{"formula": "Cd₂HgO₃", "sg": "No. 166", "case": "(101̄0) face, 3.9 Å film", "xc": "r2SCAN meta-GGA", "WF [eV]": 5.01}
{"formula": "ScPd₄As₂", "sg": "No. 136", "case": "(001) face, 8.0 Å film", "xc": "DFT-LDA", "WF [eV]": 4.91}
{"formula": "Ta5Ru", "sg": "Cmmm", "case": "(010) surface, 13.7 Å film", "xc": "r2SCAN meta-GGA", "WF [eV]": 4.76}
{"formula": "TiAgCuAl", "sg": "No. 99", "case": "(110) face, 6.0 Å film", "xc": "r2SCAN meta-GGA", "WF [eV]": 4.22}
{"formula": "TaWMo₂", "sg": "No. 44", "case": "(010) face, 6.7 Å film", "xc": "HISS", "WF [eV]": 4.83}
{"formula": "YbTl3", "sg": "Pm-3m", "case": "(111) surface, 10.9 Å film", "xc": "r2SCAN meta-GGA", "WF [eV]": 3.67}
{"formula": "Pd₂P", "sg": "No. 36", "case": "(010) face, 8.3 Å film", "xc": "HSE06 hybrid DFT", "WF [eV]": 5.23}
{"formula": "FeNb2S6", "sg": "C2/m", "case": "sheet, 1 layer", "xc": "SOGGA", "WF [eV]": 5.58}
{"formula": "Fe2Sb3", "sg": "R-3c", "case": "(10-11) surface, 5.2 Å film", "xc": "DFT (PBEsol)", "WF [eV]": 4.57}
{"formula": "Y₃PtPd₂In₃", "sg": "No. 189", "case": "(101̄0) face, 6.6 Å film", "xc": "DFT (PBEsol)", "WF [eV]": 3.22}
{"formula": "Zr₂TaSi₂", "sg": "No. 127", "case": "(100) face, 13.7 Å film", "xc": "TM", "WF [eV]": 3.77}
{"formula": "CaMg₂Ir", "sg": "No. 63", "case": "(001) face, 12.0 Å film", "xc": "v2-sregTM", "WF [eV]": 3.42}